Computed values

1. D0a Cu₃Al, (100)-oriented surface, 8.3 Å slab: DFT (PBEsol) DOS within ~0.2 eV of EF 0.390 states/eV per atom
2. InSn (P6₃/mmc): r2SCAN meta-GGA (remark: doubtful) DOS within ~0.2 eV of EF 0.542 states/eV per atom, mean carrier speed at the Fermi energy 11.04 10⁵ m/s
3. Ag4Te3 (R-3m), (10-11) surface, 7.2 Å film: DFT (PBEsol) DOS within ~0.2 eV of EF 0.461 states/eV per atom
4. tetragonal BaNi2As2 (I4/mmm), (101) surface, 11.6 Å film: DFT (PBEsol) DOS within ~0.2 eV of EF 0.697 states/eV per atom
5. SrCu₂N₂ (P2/m): DFT (PBEsol) DOS within ~0.2 eV of EF 0.695 states/eV per atom, Hill shear modulus 53.20 GPa, Young's modulus E in the Hill approximation 133.9 GPa
6. CaMgSi, (11-20) film, about 9 Å thick (on the ordered crystal's own axes), with Ag for the outermost Mg: DFT (PBEsol) DOS within ~0.2 eV of EF 0.429 states/eV per atom
7. hcp Cu (P6₃/mmc), (0001)-oriented surface, 10.3 Å slab: DFT (PBE) DOS within ~0.2 eV of EF 0.356 states/eV per atom
8. WNi (P4/mmm), (110)-oriented surface, 11.3 Å slab: DFT (PBE) (remark: doubtful) DOS within ~0.2 eV of EF 0.914 states/eV per atom
9. Co₂CuAl, (001)-cut slab, ~8 Å thick, indexed on the ordered crystal's axes, outermost Al replaced by In: WC DOS within ~0.2 eV of EF 0.976 states/eV per atom, spin polarisation in the vicinity of the Fermi level -53.27 %, maximum local spin moment 1.447 μ_B
10. ordered TaAs₀.₅P₀.₅, (112̄0)-cut slab, film thickness ~10 Å: r²SCAN+SOC DOS within ~0.2 eV of EF 0.461 states/eV per atom
11. 4H-NbSe₂, nanosheet, 4-layer: rev-vdW-DF2 DOS within ~0.2 eV of EF 0.875 states/eV per atom
12. Hf2Cd (I4/mmm), (001) surface, 13.7 Å film: DFT (PBE) DOS within ~0.2 eV of EF 1.183 states/eV per atom